[scalar-relativistic r2SCAN] pair of neutral H and Ag atoms in vacuum, lowest-energy state found, zero impact parameter, as a function of c.m. collision energy (remark: not checked against measurements): distance of closest approach at 1 eV = 1.114 angstrom, distance of closest approach at 3 eV = 1.036 angstrom, distance of closest approach at 10 eV = 0.885 angstrom, distance of closest approach at 30 eV = 0.705 angstrom, distance of closest approach at 100 eV = 0.508 angstrom, distance of closest approach at 300 eV = 0.3465 angstrom